{"formula": "In1 K1 S2", "sg": "R-3m, No. 166", "xc": "r²SCAN", "frequency of the lowest Γ-point optical mode (negative values denote imaginary frequencies) [cm⁻¹]": 98.92, "average lattice thermal conductivity at 300 K [W/m-K]": 2.798, "lattice thermal conductivity κ_⊥ (normal to c) at 300 K [W/m-K]": 3.080, "lattice thermal conductivity parallel to c (300 K) [W/m-K]": 2.234, "κ_l,avg (300 K, no isotope scattering) [W/m-K]": 2.806}
{"formula": "Mo1 Ta7", "sg": "Cmmm, No. 65", "case": "(010) in-plane biaxial strain of -2.4%", "xc": "r²SCAN", "lattice parameter a [Å]": 6.424, "lattice parameter b [Å]": 13.52, "c-axis lattice parameter [Å]": 3.194, "ρ [g/cm3]": 16.32, "mean nearest-neighbor separation [Å]": 2.799, "smallest first-neighbour distance of molybdenum [Å]": 2.773}
{"formula": "Al1 La3 O1", "sg": "Pm-3m, No. 221", "xc": "GGA-PBEsol", "DOS within ~0.4 eV of E_F [states/eV per atom]": 0.683, "Voigt–Reuss–Hill shear modulus [GPa]": 40.56, "E_VRH [GPa]": 102.8, "elastic constant C11 [GPa]": 138.9, "elastic constant C12 [GPa]": 41.27, "elastic constant C44 [GPa]": 35.84}
{"formula": "N1 Sn1 Ti2", "sg": "P63/mmc, No. 194", "xc": "LDA", "theoretical E_gap [eV]": 0.00}
{"formula": "F6 Ni1 W1", "sg": "R-3, No. 148", "xc": "GGA-PBEsol", "Voigt–Reuss–Hill shear modulus [GPa]": 20.58, "E_VRH [GPa]": 49.96, "elastic constant C11 [GPa]": 46.54, "elastic constant C12 [GPa]": 4.95, "elastic constant C13 [GPa]": 27.54, "elastic constant C33 [GPa]": 79.62}
{"formula": "ordered In0.25Ga0.75Y", "sg": "P4/mmm, No. 123", "xc": "GGA-PBEsol", "elastic constant C33 [GPa]": 87.11, "elastic constant C44 [GPa]": 53.67, "ν_H": 0.301, "isotropic aggregate V_P [km/s]": 4.245, "transverse acoustic velocity v_T in polycrystalline form [km/s]": 2.265, "θ_D^el [K]": 265.5}
{"formula": "Ni1 P1 Ru1", "sg": "F-43m, No. 216", "xc": "r²SCAN", "volume [Å3/atom]": 12.7}
{"formula": "Al2 As2 In1 P1", "sg": "Cm, No. 8", "xc": "r²SCAN", "volume [Å3/atom]": 23.7}
{"formula": "Au1 Li3 Pt2", "sg": "P4/mmm, No. 123", "case": "3 GPa", "xc": "vdW-DF-C09", "DOS within ~0.2 eV of E_F [states/eV per atom]": 0.302}
{"formula": "ordered Sn0.5Ge0.5N", "sg": "I-42d, No. 122", "xc": "GGA-PBEsol", "remark": "without LO-TO splitting", "top zone-centre optical mode [cm⁻¹]": 769}
{"formula": "Al2 Ca1 S4", "sg": "R-3m, No. 166", "xc": "HSE06+D3(BJ)", "formation energy [eV atom⁻¹]": -1.58}
{"formula": "Al1 Au2 Mg1", "sg": "P4/mmm, No. 123", "xc": "r²SCAN", "e-ph resistivity at 300 K (I ∥ ab) [μΩ-cm]": 9.335, "e-ph resistivity at 300 K (I ∥ c) [μΩ-cm]": 12.10, "total EPC strength λ": 0.563, "electronic MFP λ_e (T = 300 K) [nm]": 11.38}